Computed values

We ran r²SCAN on Fr2Rb6TeSe3 (Fmm2) and found that its electron effective mass m* is 0.32 m_0.
We ran DFT-LDA on ScSnTe (P4/nmm) (at 1 GPa) and found that its V/N is 23.3 Å³/atom.
When CuAu-ordered GaAlN2 (P-4m2) (+3.38% shear strain between [100] and [001]) is calculated with HSEsol, the calculated minimum direct energy gap is 4.054 eV.
We ran revTPSS on ZrRuAl (P-62m) and found that its electronic DOS in a window of about ±0.2 eV centered on the Fermi energy is 0.741 states/eV per atom.
When TaNbP2O10 (Amm2) is calculated with r²SCAN, the min. optical phonon freq. at Γ (imag. as negative) is 29.17 cm-1, the orientationally averaged electronic relative permittivity ε_r,∞ is 3.502 and the n_∞ (orientational average) is 1.871.
When LuCo2Ge2 (I4/mmm) is calculated with HISS (remark: without LO-TO splitting), the maximum zone-center phonon frequency (no LO-TO splitting) is 338 cm-1.
We ran PBEsol+DMFT on SrTi2Pt2 (I4/mmm) and found that its highest long-lived on-site d-electron moment in the paramagnetic (PM) phase is 0.135 Bohr magnetons, its maximum equal-time d-shell moment is 1.651 Bohr magnetons and its mass enhancement m*/m is 1.151.
We ran HSE on Zn6S5Te (P3m1) and found that its calculated energy band gap is 1.19 eV.
We ran r²SCAN on Na2InSbI5Br (P1) and found that its orientationally averaged electronic relative permittivity ε_r,∞ is 5.463 and its n_∞ (orientational average) is 2.337.
When Au2SnSb (R-3m) is calculated with HSE, the V/N is 23.1 Å³/atom.
When Al2VAsO8 (F-43m) is calculated with MACE-MPA-0 (machine-learned potential), the VRH shear modulus G is 57.30 GPa, the Young's modulus (Voigt–Reuss–Hill average) is 155.6 GPa, the maximum phonon frequency at Γ (simulation cell) is 975.9 cm-1, the AlVO4–AlAsO4 mixing energy (Fd-3m endmembers as reference) is -14.77 meV atom⁻¹ and the ν_H is 0.357.
We ran GGA-PBEsol on Mg3VO4 (P2/c) (-2.4% biaxial strain in the (100) plane) and found that its calculated minimum direct energy gap is 1.416 eV.